{"formula": "BaAgAu₂Zn₂", "sg": "P-3m1", "xc": "DFT-r2SCAN", "plasma energy [eV]": 4.67, "Fermi velocity vF (rms) [×10⁵ m/s]": 7.86, "ρλ [×10⁻¹⁶ Ω m²]": 19.3, "minimum plasma energy ħω_p [eV]": 2.37, "ħω_p (max) [eV]": 5.47, "figure of merit ρλ along the optimal transport axis [×10⁻¹⁶ Ω m²]": 14.7}
{"formula": "CaPt₂Zn₃", "sg": "P6/mmm", "xc": "DFT-r2SCAN", "plasma energy [eV]": 4.63, "Fermi velocity vF (rms) [×10⁵ m/s]": 6.38, "ρλ [×10⁻¹⁶ Ω m²]": 16.3, "minimum plasma energy ħω_p [eV]": 3.52, "ħω_p (max) [eV]": 6.30, "figure of merit ρλ along the optimal transport axis [×10⁻¹⁶ Ω m²]": 10.5}
{"formula": "YFe₄Al₈", "sg": "I4/mmm", "xc": "DFT-r2SCAN", "plasma energy [eV]": 3.93, "Fermi velocity vF (rms) [×10⁵ m/s]": 4.27, "ρλ [×10⁻¹⁶ Ω m²]": 15.4, "minimum plasma energy ħω_p [eV]": 3.02, "ħω_p (max) [eV]": 4.32, "figure of merit ρλ along the optimal transport axis [×10⁻¹⁶ Ω m²]": 12.8}
{"formula": "NaCePdSe₃", "sg": "P2₁/m", "xc": "r²SCAN+rVV10", "plasma energy [eV]": 1.53, "Fermi velocity vF (rms) [×10⁵ m/s]": 2.76, "ρλ [×10⁻¹⁶ Ω m²]": 62.5, "minimum plasma energy ħω_p [eV]": 0.38, "ħω_p (max) [eV]": 2.59, "figure of merit ρλ along the optimal transport axis [×10⁻¹⁶ Ω m²]": 22.9}
{"formula": "NbFe₅", "sg": "F-43m", "xc": "DFT-r2SCAN", "plasma energy [eV]": 3.73, "Fermi velocity vF (rms) [×10⁵ m/s]": 3.40, "ρλ [×10⁻¹⁶ Ω m²]": 12.6, "spin polarization P of the electric current [%]": 6}
{"formula": "La₂MgIn₉", "sg": "P4/mmm", "xc": "DFT-r2SCAN", "plasma energy [eV]": 4.71, "Fermi velocity vF (rms) [×10⁵ m/s]": 7.00, "ρλ [×10⁻¹⁶ Ω m²]": 17.2, "minimum plasma energy ħω_p [eV]": 4.02, "ħω_p (max) [eV]": 5.02, "figure of merit ρλ along the optimal transport axis [×10⁻¹⁶ Ω m²]": 15.9}
{"formula": "Cu₂Au₅Si", "sg": "Cmcm", "xc": "DFT-r2SCAN", "plasma energy [eV]": 4.83, "Fermi velocity vF (rms) [×10⁵ m/s]": 7.56, "ρλ [×10⁻¹⁶ Ω m²]": 16.9, "minimum plasma energy ħω_p [eV]": 4.71, "ħω_p (max) [eV]": 4.94, "figure of merit ρλ along the optimal transport axis [×10⁻¹⁶ Ω m²]": 16.3}
{"formula": "ordered Ta₂Sn₀.₅Ge₀.₅C", "sg": "P-6m2", "xc": "DFT-r2SCAN", "plasma energy [eV]": 4.77, "Fermi velocity vF (rms) [×10⁵ m/s]": 6.33, "ρλ [×10⁻¹⁶ Ω m²]": 15.7, "minimum plasma energy ħω_p [eV]": 3.81, "ħω_p (max) [eV]": 5.19, "figure of merit ρλ along the optimal transport axis [×10⁻¹⁶ Ω m²]": 13.3}
{"formula": "BaSrAl2", "sg": "Amm2", "xc": "DFT-r2SCAN", "plasma energy [eV]": 2.54, "Fermi velocity vF (rms) [×10⁵ m/s]": 3.03, "ρλ [×10⁻¹⁶ Ω m²]": 24.4, "minimum plasma energy ħω_p [eV]": 1.70, "ħω_p (max) [eV]": 3.17, "figure of merit ρλ along the optimal transport axis [×10⁻¹⁶ Ω m²]": 15.8}
{"formula": "Ag₆Au₂Sb", "sg": "Immm", "xc": "DFT-r2SCAN", "plasma energy [eV]": 5.67, "Fermi velocity vF (rms) [×10⁵ m/s]": 9.21, "ρλ [×10⁻¹⁶ Ω m²]": 15.1, "minimum plasma energy ħω_p [eV]": 5.01, "ħω_p (max) [eV]": 6.77, "figure of merit ρλ along the optimal transport axis [×10⁻¹⁶ Ω m²]": 10.7}
{"formula": "Ni₇Cu", "sg": "Fm-3m", "xc": "DFT-r2SCAN", "plasma energy [eV]": 6.57, "Fermi velocity vF (rms) [×10⁵ m/s]": 3.98, "ρλ [×10⁻¹⁶ Ω m²]": 5.80, "spin polarization P of the electric current [%]": 39}
{"formula": "Sc₆Mg₂CN", "sg": "Fm-3m", "xc": "DFT-r2SCAN", "plasma energy [eV]": 2.16, "Fermi velocity vF (rms) [×10⁵ m/s]": 2.62, "ρλ [×10⁻¹⁶ Ω m²]": 28.2, "spin polarization P of the electric current [%]": -52}